DFT results

RPBE predicts that a Ge dangling bond backed by two Si and one Ge near the interface of SiO$_{2}$ on relaxed Si$_{0.75}$Ge$_{0.25}$(001) (0.9 Å into the Si0.75Ge0.25 from interface 1, total charge 0, reaction: Ge• + HCl → Ge-Cl + H) (remark: one path at one site in one model; the released atom ends up bonded, not free; an end point may not be fully relaxed; the path dips below its end; the products have a lower arrangement; not checked against measurements) has a final-state energy relative to the isolated neutral dangling bond and gas-phase HCl of 1.45 eV.